When CuBeAl (Imma) is calculated with r2SCAN, the formation energy is -0.15 eV/atom.

We ran r2SCAN on GaGeSr6 (P-6, hexagonal) (no spin) and found that its density is 3.60 g/cm³ and its states at Fermi level is 0.411 per eV per atom.

We ran r²SCAN+rVV10 on CH3Cl (Cmc21) and found that its theoretical band gap is 6.04 eV.

We ran r²SCAN+rVV10 on BaTe3 (Cmcm, orthorhombic) and found that its formation energy is -0.88 eV/atom.

We ran r²SCAN, of the electrons alone, at long wavelengths on GeILaZn (P-3m1, trigonal) and found that its refractive index is 3.251 and its birefringence is 0.961.

We ran r²SCAN, averaged at 300 K on O9Sr3Ta2Zn (P-3m1, trigonal) and found that its mean hole mass is 0.98 mₑ.

We ran r2SCAN on N2ScTi (R-3m, rhombohedral) and found that its ratio of the second-greatest to the greatest of the three principal plasma energies is 1, its mean ε2 of the transitions between bands from 800 to 2500 nm is 4.5, its mean absorption of a small sphere in water from 700 to 1350 nm is 17.8 μm² per μm³ and its mean absorption of a small sphere in water from 400 to 700 nm is 22.5 μm² per μm³.

When HPd (P3m1, trigonal) (element: H) is calculated with a learned potential, harmonic, on a structure that the potential relaxed and DFT didn't, the lowest optical phonon at Γ (negative if imaginary) by a learned potential is 60 cm⁻¹, the highest phonon at Γ without the LO shift by a learned potential is 1226 cm⁻¹, the lowest phonon among the waves that double the cell (negative if imaginary) by a learned potential is 35 cm⁻¹, the most imaginary phonon (negative, or 0 if there is none) by a learned potential is 0 cm⁻¹, the top of the phonon spectrum by a learned potential is 1226 cm⁻¹ and the mean phonon frequency by a learned potential is 430 cm⁻¹.

We ran r²SCAN+rVV10 on Mg2Pd (I4/mmm) and found that its volume is 17.6 Å³/atom.

We ran HSE06 on AlAsO6Sn (P312, trigonal) and found that its magnetic moment is 0.00 μB/atom.

We ran r²SCAN+U on Li9Cr2F15 (P-1) and found that its density is 3.07 g/cm³ and its energy above competing phases is 21 meV/atom.

When AsI5La2Li2 (Cmmm, orthorhombic) is calculated with r²SCAN+rVV10, averaged at 300 K, the mean hole mass is 0.37 mₑ.

We ran r²SCAN+rVV10 on CaCN3H3 (P-6, hexagonal) and found that its volume is 9.8 Å³/atom.

We ran r²SCAN, for the best-conducting or the mean polarisation on BaCaPt (Pnma, orthorhombic) and found that its energy of the lowest plasmon for the best-conducting or the mean polarisation is 2.59 eV.

When w-BN is calculated with r2SCAN, the density is 3.49 g/cm³, the energy above competing phases is 78 meV/atom and the cohesive energy is 6.79 eV/atom. As measured, it has a density of 3.48 g/cm³ (wurtzite, 300 K). As measured, BN (phase not stated) has a cohesive energy of 1299 kJ/mol (heats of formation).

We ran r2SCAN on AlSiF7 (Imma) and found that its volume is 11.7 Å³/atom.

We ran r2SCAN on AgORb (I4/mmm, tetragonal) and found that its formation energy is -0.86 eV/atom.

When O6Sr2TeZn (C2/m, monoclinic) is calculated with r2SCAN, the density is 6.13 g/cm³, the energy above competing phases is 6 meV/atom and the cohesive energy is 4.67 eV/atom.

When B2F2O3Pb (P3, trigonal) is calculated with r2SCAN, the volume is 10.7 Å³/atom.

When AlBa2Si3 (P-6m2, hexagonal) is calculated with r2SCAN, the formation energy is -0.44 eV/atom.

When F6PbTe (Fdd2, orthorhombic) is calculated with r²SCAN, of the electrons alone, at long wavelengths, the refractive index is 1.690 and the birefringence is 0.027.

We ran HSE06 on Cd2B5O9At·H2O (P1, triclinic) and found that its theoretical band gap is 3.89 eV.

We ran r2SCAN on Ba2O6TiZr (Fm-3m, cubic) and found that its electronic permittivity is 5.13, its lowest optical vibration is 120 cm⁻¹, its highest vibration at Γ, with the longitudinal shift is 779 cm⁻¹, its largest principal refractive index is 2.26 and its largest principal Born charge of Zr is 6.61 e.

When BBiF6 (P2_1, monoclinic) is calculated with r²SCAN+rVV10, the static dielectric constant is 13.7.